DFT results

[rMS-RPBEl] Au₃Cu₃Ga (101̄0) surface (P6₃/m, #176), 12.5-Å-thick slab (remark: doubtful: it includes the strain energy of another functional's geometry): surface formation energy = 0.99 J/m²
[vdW-DF3-opt2] Ir₃Zn (100) surface (I4/mmm, #139), 3.8-Å-thick slab (remark: doubtful: it includes the strain energy of another functional's geometry): surface formation energy = 2.51 J/m²
[DFT (PBEsol)] Hg₂InSe (110) surface (C2/m, #12), 7.8-Å-thick slab: surface formation energy = 0.25 J/m²
[DFT (PBEsol)] PdZn3 (I4/mmm), (100) surface, 5.5 Å film: surface formation energy = 1.49 J/m²